Simulation summary

1. diamond cubic Si (space group Fd3̄m, cubic), substitutional gold impurity adjacent to interstitial carbon, total magnetization (μB): 1 for q = 0, 0 for q = -1: DD-r2SCAN (remark: the spin is unsure; the same atoms are lower as another defect; may be a broken-symmetry spin state; such values missed their lab check) FWHM at 0 K of the luminescence from electron capture by a centre of charge 0 0.10 eV, spectral width of the emission at T = 0 K (h⁺ capture, initial q = -1) 0.10 eV
2. aniline adsorbed on bare Ge(111), with adatoms and rest atoms (2×2), undissociated, 0.60 molecules/nm²: RPBE-D3//r2SCAN+rVV10 (remark: the same calculation in r2SCAN+rVV10 missed its lab check; a bond of the surface opens) ΔE_ads (negative means binding) -0.62 eV